compound; symmetry; functional; result; experimental value
A15 OsNb3; Pm-3n; DFT (r2SCAN); "D_calc 11.43 g/cm^3; E_compound − E_competing phases -60 meV atom⁻¹; atomisation energy per atom 7.16 eV atom⁻¹; DOS(E_F) 0.65 per eV per atom"; density = 11.59 g/cm³
BaCs4I6; R-3c; SCAN; D_calc 3.96 g/cm^3; -
V2Mg3O5; P2_1/m; r²SCAN+U; "D_calc 4.39 g/cm^3; E_compound − E_competing phases 42 meV atom⁻¹"; -
Fe2CdTe4; I-42m; DFT (r2SCAN); "D_calc 5.58 g/cm^3; E_compound − E_competing phases 95 meV atom⁻¹; atomisation energy per atom 2.93 eV atom⁻¹"; -